* Ag2ZrCl6 (R-3), (0001) surface, 11.7 Å film: TASK electron affinity χ 3.9 eV
* AlTe (aluminum monotelluride) (C2/m), nanosheet, 2-layer-thick film: r2SCAN+D3(BJ) electron affinity χ 3.2 eV
* Al2 As1 P1 (Pca2_1), (100) surface, t_film = 13.6 Å: mTASK electron affinity χ 3.4 eV
* Hf2 S5 Se1 Sn1, Zr_{Hf} defect (next to 6 S) in a sheet, substitution level 1/6: LDA (remark: doubtful) electron affinity χ 5.9 eV
* Cl2 H1 Tl1 (P2_1/m), nanosheet, layer count 1: r2SCAN+rVV10 electron affinity χ 3.4 eV
* GaVO4 (gallium vanadate) (Cmcm), (110) surface, t_film = 4.6 Å: HSE03 electron affinity χ 5.6 eV
* Bi4 Ge1 Sn1 Te8, nanosheet: r2SCAN+SOC electron affinity χ 4.9 eV
* K1 O5 Ru1 Sr2 (Immm), (100) surface, t_film = 7.7 Å: r²SCAN (remark: not the ground state) electron affinity χ 2.2 eV
* PbO (lead monoxide) (P6_3mc), nanosheet, layer count 1: HSE06 electron affinity χ 1.9 eV
* Al1 As1 Ga4 Sb4 (Cm), (010) surface, t_film = 4.3 Å: PBEsol electron affinity χ 3.8 eV
* Zr2N2O (C2/m), (100) surface, 9.5 Å film: PBEsol electron affinity χ 2.9 eV
* O1 Si1 Y1 (R-3m), (11-20) surface, t_film = 3.8 Å: HSE06 electron affinity χ 3.0 eV
* HgAs2 (P-3m1), (11-20) surface, 7.4 Å film: PBEsol electron affinity χ 4.0 eV
* Cr1 K1 Se1 Te1 (R3m), (11-20) surface, t_film = 7.9 Å: HSE06 electron affinity χ 3.5 eV
* MoSTe (Pmmn), sheet, 2 layers: MS-PBEl electron affinity χ 3.9 eV
* CoPS (cobalt phosphosulfide) (P2_1/c), (010) surface, t_film = 8.0 Å: HSE06 electron affinity χ 4.6 eV
* BaSe2O5 (C2/c), sheet, 2 layers: TASK electron affinity χ 2.2 eV
* Mg1 Pb1 Se3 Sn1 (P3m1), (11-20) surface, t_film = 8.3 Å: HSE06 electron affinity χ 3.2 eV
* HfZrSnS6, sheet: BLYP electron affinity χ 5.6 eV
* Al1 Ga2 In2 Sb5 (I-4m2), (100) surface, t_film = 8.9 Å: r²SCAN electron affinity χ 3.9 eV
* MgI2 (magnesium iodide) (P3m1), nanosheet, 4-layer-thick film: rVV10 electron affinity χ 3.2 eV
* Mo1 S4 W1, neutral S_{W} defect in a sheet, 24-atom host supercell: SCAN+rVV10 electron affinity χ 5.3 eV
* Be1 Te2 Zn1 (Cm), (010) surface, t_film = 6.2 Å: PBEsol+D3(BJ) electron affinity χ 3.6 eV
* Hg1 Mg1 Te2 (I-42d), (110) surface, t_film = 9.1 Å: PBEsol electron affinity χ 3.9 eV